r2SCAN gives In2Y4O9 (Cm) (remark: doubtful: the cell and its end members may not have kept one structure) an energy of mixing ΔE_mix (reference states: Y2O3 and In2O3, both in space group C2/m) of 35.42 meV per atom.

LDA gives InYO3 (Cm) (remark: doubtful: it includes the strain energy of another functional's geometry) an energy of mixing ΔE_mix (reference states: Y2O3 and In2O3, both in space group C2/m) of 16.38 meV per atom.